Simulation summary

trigonal Ge3SSeTe (space group P3m1) | LDA+SOC (remark: doubtful: it includes the strain energy of another functional's geometry) | enthalpy of formation -0.21 eV atom⁻¹
orthorhombic Ag2CuSn (space group Pmm2) | SevenNet-0 (machine-learned potential) | enthalpy of formation 0.02 eV atom⁻¹
TiZrTe4 (space group P2/m) | SevenNet-0 (machine-learned potential) (remark: doubtful: it includes the strain energy of another functional's geometry) | enthalpy of formation -0.81 eV atom⁻¹
rhombohedral YLuO3 (space group R32) | DFT-PBE | enthalpy of formation -3.53 eV atom⁻¹
AlB2N3 (space group P3m1) | PET-OMat-S (machine-learned potential) (remark: doubtful: it includes the strain energy of another functional's geometry) | enthalpy of formation -0.56 eV atom⁻¹
hexagonal Cs2Cd3N2Se (space group P6/mmm) | DFT (LDA) (remark: doubtful: it includes the strain energy of another functional's geometry) | enthalpy of formation 0.13 eV atom⁻¹
trigonal TaSnSe4 (space group P-3m1) | r²SCAN+rVV10 | enthalpy of formation -0.64 eV atom⁻¹
rhombohedral ordered Ge0.9Sn0.1 (space group R3m) | revTPSS (remark: doubtful: it includes the strain energy of another functional's geometry) | enthalpy of formation 0.03 eV atom⁻¹
monoclinic CrTaTe4 (space group P2/m) | MACE-MPA-0 (machine-learned potential) (remark: doubtful: it includes the strain energy of another functional's geometry) | enthalpy of formation -0.26 eV atom⁻¹
tetragonal Mo2Pt2Cu (space group I4mm) | RPBE | enthalpy of formation -0.16 eV atom⁻¹
rhombohedral ScBi2TiO6 (space group R3) | LAK (remark: doubtful: it includes the strain energy of another functional's geometry) | enthalpy of formation -2.41 eV atom⁻¹
trigonal ZrNb2CN2 (space group P3m1) | DFT-PBEsol | enthalpy of formation -1.19 eV atom⁻¹
tetragonal SnCd7S2Se6 (space group P4mm) | rev-vdW-DF2 | enthalpy of formation -0.52 eV atom⁻¹
Mg2Zn5O7 (space group Cm) | DFT-PBEsol | enthalpy of formation -1.83 eV atom⁻¹
tetragonal ordered Sr0.5Ca0.5TiO3 (space group P4mm) | r²SCAN+rVV10 (remark: doubtful: it includes the strain energy of another functional's geometry) | enthalpy of formation -3.51 eV atom⁻¹
rhombohedral FeCo3S8 (space group R-3) | DFT-r2SCAN (remark: doubtful: it includes the strain energy of another functional's geometry) | enthalpy of formation -0.46 eV atom⁻¹
orthorhombic BaPbZr2O6 (space group Pmm2) | SevenNet-l3i5 (machine-learned potential) | enthalpy of formation -2.82 eV atom⁻¹
orthorhombic Ru3Pd2Ge2Si3 (space group Cmmm) | AM05 (remark: doubtful: it includes the strain energy of another functional's geometry) | enthalpy of formation -0.42 eV atom⁻¹
LiCrMn3O8 (space group P-1) | DFT-r2SCAN (remark: doubtful: it includes the strain energy of another functional's geometry) | enthalpy of formation -2.10 eV atom⁻¹
Cu2CoSnS4 (space group Fmm2) | MACE-MPA-0 (machine-learned potential) | enthalpy of formation -0.31 eV atom⁻¹
rhombohedral Na2TaOsO6 (space group R-3) | DFT-PBEsol | enthalpy of formation -2.01 eV atom⁻¹
cubic Pt2SiO4 (space group Fd-3m) | DFT-PBEsol | enthalpy of formation -0.66 eV atom⁻¹
TiO2 (space group P6222) | DFT (LDA) | enthalpy of formation -3.23 eV atom⁻¹ [experiment: TiO2 (phase not stated): formation enthalpy = -944.7 kJ/mol, or -3.264 eV/atom (298 K)]
orthorhombic ordered Hf0.25Zr0.5Ti0.25Si2 (space group Amm2) | PET-OMAD-S (machine-learned potential) | enthalpy of formation -0.71 eV atom⁻¹
rhombohedral Y3LuO6 (space group R3) | DFT-PBE | enthalpy of formation -3.59 eV atom⁻¹
trigonal PbHfN2 (space group P3m1) | PET-MAD-S 1.6+D3(BJ) (machine-learned potential) | enthalpy of formation -0.80 eV atom⁻¹
trigonal Sn2GeGa5 (space group P3m1) | TPSS (remark: doubtful: it includes the strain energy of another functional's geometry) | enthalpy of formation 0.11 eV atom⁻¹
monoclinic ordered Sn0.75Ge0.25O (space group C2/m) | rev-vdW-DF2 | enthalpy of formation -1.38 eV atom⁻¹
orthorhombic Ge2BiSb3Se8 (space group C222) | PET-OMAD-S (machine-learned potential) | enthalpy of formation -0.18 eV atom⁻¹
trigonal GePb2C3 (space group P3m1) | rev-vdW-DF2 | enthalpy of formation 1.34 eV atom⁻¹
trigonal ordered CuIn0.5Ga0.5O2 (space group P-3m1) | DFT-PBEsol | enthalpy of formation -1.25 eV atom⁻¹
orthorhombic LaBi2AlO6 (space group Pmn21) | DFT-r2SCAN | enthalpy of formation -2.26 eV atom⁻¹